Calculated properties

Se1 Te5 Zn6 (Cm), Au_Zn (site 3 of 6), 1 in 18
functional: PBEsol
substitutional energy: 1.46 eV

Al11 N12 Na1 (R3), far pair
functional: PBEsol
maximum local spin moment: 0.303 Bohr magnetons

Au1 In1(10-10) (P63/mmc), 14.9 Å film
functional: HSE06
remark: doubtful
density of states within about 0.2 eV of the Fermi energy: 0.327 states/eV per atom

Te3 V1 (P21/m), free-standing 2D crystal, 2 layers
functional: optPBE-vdW
density of states within about 0.2 eV of the Fermi energy: 0.644 states/eV per atom
spin polarisation near the Fermi level: 33.02 %
maximum local spin moment: 0.726 Bohr magnetons